1. an O dangling bond (backed by two Hf) near the interface of amorphous HfO2 on monolayer WS2, 1.2 Å into the amorphous HfO2 from interface 1: HISS (remark: one site in one model; a metastable level in HSE06; the glass itself may hold the carrier; the same calculation in HSE06 missed its lab check) ε(+1/0) − E_VBM (monolayer WS2) 0.14 eV